1. gas-phase ion-pair formation e⁻ + c-C5F8 → C5F7⁺ (SMILES F[C]1C(F)=C(F)C(F)(F)C1(F)F) + F⁻ + e⁻, parent molecule: octafluorocyclopentene: B2GP-PLYP-D3(BJ)//ωB97X-D3(BJ) (remark: not checked against measurements) thermodynamic energy threshold E_thr at 0 K 9.69 eV
2. gas-phase ion-pair formation e⁻ + Hf(OiPr) → Hf⁺ + OiPr⁻ + e⁻: r²SCAN-D4//ωB97X-D3(BJ) (remark: not checked against measurements; an atom's spin-orbit lowering may be too small) thermodynamic energy threshold E_thr at 0 K 10.10 eV
3. the gas-phase dissociative ionization e⁻ + SnCl2(AsH3) → SnCl(AsH3) + Cl⁺ + 2 e⁻: B2GP-PLYP-D3(BJ)//ωB97X-D3(BJ) (remark: not checked against measurements) thermodynamic energy threshold E_thr at 0 K 16.84 eV
4. gas-phase dissociative electron attachment e⁻ + TeCl(NEtMe) → TeCl + NEtMe⁻: CCSD(T)//ωB97X-D3(BJ) (remark: not checked against measurements) thermodynamic energy threshold E_thr at 0 K 1.40 eV
5. the gas-phase dissociative electron attachment e⁻ + Nb(NH2)2 → Nb(NH2) + NH2⁻: CCSD(T)//ωB97X-D3(BJ) (remark: not checked against measurements) thermodynamic energy threshold E_thr at 0 K 3.36 eV
6. the gas-phase dissociative electron attachment e⁻ + ZrF2Cl → ZrFCl⁻ + F: B2GP-PLYP-D3(BJ)//ωB97X-D3(BJ) (remark: not checked against measurements; a ground state's spin is unsure) thermodynamic energy threshold E_thr at 0 K 5.59 eV
7. H-loss channel forming CI2⁻ in DEA to gaseous CHI2: B2GP-PLYP-D3(BJ)//ωB97X-D3(BJ) (remark: not checked against measurements) thermodynamic energy threshold E_thr at 0 K 1.65 eV
8. gas-phase reaction e + WH2F3 → WHF3 + H⁺ + 2e: B2GP-PLYP-D3(BJ)//ωB97X-D3(BJ) (remark: not checked against measurements) thermodynamic energy threshold E_thr at 0 K 15.68 eV
9. the gas-phase dissociative electron attachment e⁻ + Sc(SH)2 → Sc(SH)⁻ + SH: CCSD(T)//ωB97X-D3(BJ) (remark: not checked against measurements) thermodynamic energy threshold E_thr at 0 K 2.71 eV
10. gas-phase DI channel e⁻ + N2H → 2e⁻ + NH⁺ + N, parent molecule: diazenyl radical: CCSD(T)//ωB97X-D3(BJ) (remark: not checked against measurements; a ground state's spin is unsure; spin-contaminated; the neutral has a lower form) thermodynamic energy threshold E_thr at 0 K 19.32 eV
11. ionizing electron–IrH(PF3) collision in the gas phase that yields the IrH cation, a neutral PF3 fragment and 2 free electrons: ωB97M-V//ωB97X-D3(BJ) (remark: not checked against measurements; includes a large, rough spin-orbit shift) thermodynamic energy threshold E_thr at 0 K 10.84 eV
12. I-loss channel forming C2H5⁻ in DEA to gaseous C2H5I, parent molecule: iodoethane: ωB97M-V//ωB97X-D3(BJ) (remark: not checked against measurements) thermodynamic energy threshold E_thr at 0 K 2.52 eV
13. the gas-phase dissociative electron attachment e⁻ + CuI2 → CuI + I⁻: PBE0-D3(BJ)//ωB97X-D3(BJ) (remark: not checked against measurements; the double hybrid and the other functionals disagree) thermodynamic energy threshold E_thr at 0 K -1.06 eV
14. the gas-phase ion-pair formation e⁻ + AlH(OH)2 → AlH(OH)⁺ + OH⁻ + e⁻: r²SCAN-D4//ωB97X-D3(BJ) (remark: not checked against measurements) thermodynamic energy threshold E_thr at 0 K 10.96 eV
15. gas-phase ion-pair formation e⁻ + AlMe(Me-amd) → Al(Me-amd)⁺ + CH3⁻ + e⁻, Me-amd: N,N'-dimethylacetamidinato: PBE0-D3(BJ)//ωB97X-D3(BJ) (remark: not checked against measurements) thermodynamic energy threshold E_thr at 0 K 8.65 eV
16. the gas-phase ion-pair formation e⁻ + ScCl2(OMe) → ScCl2⁻ + OCH3⁺ (rearranged) + e⁻: PBE0-D3(BJ)//ωB97X-D3(BJ) (remark: not checked against measurements) thermodynamic energy threshold E_thr at 0 K 10.84 eV
17. gas-phase ion-pair formation e⁻ + Rh(allyl)2 → Rh(allyl)⁺ + allyl⁻ + e⁻: ωB97M-V//ωB97X-D3(BJ) (remark: not checked against measurements; unsure, as CCSD(T) disagrees) thermodynamic energy threshold E_thr at 0 K 8.84 eV
18. reaction SbH2(CH=CH2)(g) + e⁻ → SbH2(g) + C2H3⁻(g): B2GP-PLYP-D3(BJ)//ωB97X-D3(BJ) (remark: not checked against measurements) thermodynamic energy threshold E_thr at 0 K 2.13 eV
19. gas-phase dissociative ionization e⁻ + CoCp(OH2) → CoCp + H2O⁺ + 2 e⁻: r²SCAN-D4//ωB97X-D3(BJ) (remark: not checked against measurements) thermodynamic energy threshold E_thr at 0 K 13.32 eV
20. gas-phase dissociative electron attachment e⁻ + Rh(C5Me5)(cod) → Rh(cod) + C5Me5⁻, cod: 1,5-cyclooctadiene: r²SCAN-D4//ωB97X-D3(BJ) (remark: not checked against measurements) thermodynamic energy threshold E_thr at 0 K 2.66 eV
21. the gas-phase dissociative electron attachment e⁻ + CH2FCl → CHFCl + H⁻: r²SCAN-D4//ωB97X-D3(BJ) (remark: not checked against measurements) thermodynamic energy threshold E_thr at 0 K 3.27 eV
22. gas-phase reaction e + SiClBrI2 → SiClBrI + I⁺ + 2e: PBE0-D3(BJ)//ωB97X-D3(BJ) (remark: not checked against measurements) thermodynamic energy threshold E_thr at 0 K 13.27 eV
23. MgBr + Cl⁻ channel of DEA to gaseous MgClBr: ωB97M-V//ωB97X-D3(BJ) (remark: not checked against measurements) thermodynamic energy threshold E_thr at 0 K 1.19 eV
24. Cu(NH3) + Cl⁻ channel of DEA to gaseous CuCl(NH3): PBE0-D3(BJ)//ωB97X-D3(BJ) (remark: not checked against measurements) thermodynamic energy threshold E_thr at 0 K 1.36 eV
25. gas-phase dissociative electron attachment e⁻ + GaMe2(OiPr) → GaMe2⁻ + OiPr: CCSD(T)//ωB97X-D3(BJ) (remark: not checked against measurements) thermodynamic energy threshold E_thr at 0 K 3.27 eV
26. the gas-phase ion-pair formation e⁻ + CrO2Cl2 → CrOCl2⁺ + O⁻ + e⁻: ωB97M-V//ωB97X-D3(BJ) (remark: not checked against measurements; unsure, as CCSD(T) disagrees; the double hybrid and the other functionals disagree) thermodynamic energy threshold E_thr at 0 K 12.60 eV
27. gas-phase DI channel e⁻ + SiFI3 → 2e⁻ + SiFI2⁺ + I: B2GP-PLYP-D3(BJ)//ωB97X-D3(BJ) (remark: not checked against measurements) thermodynamic energy threshold E_thr at 0 K 10.48 eV
28. gas-phase ion-pair formation e⁻ + MoCp(CO)3 → Mo(CO)3⁺ + Cp⁻ + e⁻: ωB97M-V//ωB97X-D3(BJ) (remark: not checked against measurements) thermodynamic energy threshold E_thr at 0 K 9.98 eV
29. the gas-phase dissociative ionization e⁻ + SiH2Br2 → SiH2Br + Br⁺ + 2 e⁻: r²SCAN-D4//ωB97X-D3(BJ) (remark: not checked against measurements) thermodynamic energy threshold E_thr at 0 K 15.66 eV
30. gas-phase dissociative ionization e⁻ + SiCl3(OMe) → SiCl3⁺ + OCH3 + 2 e⁻: r²SCAN-D4//ωB97X-D3(BJ) (remark: not checked against measurements) thermodynamic energy threshold E_thr at 0 K 12.64 eV
31. gas-phase dissociative electron attachment e⁻ + Mo(NtBu)F2 → Mo(NtBu)F⁻ + F: PBE0-D3(BJ)//ωB97X-D3(BJ) (remark: not checked against measurements) thermodynamic energy threshold E_thr at 0 K 4.35 eV
32. ionizing electron–HfCl4(AsH3) collision in the gas phase that yields the HfCl4 cation, a neutral AsH3 fragment and 2 free electrons: r²SCAN-D4//ωB97X-D3(BJ) (remark: not checked against measurements) thermodynamic energy threshold E_thr at 0 K 11.45 eV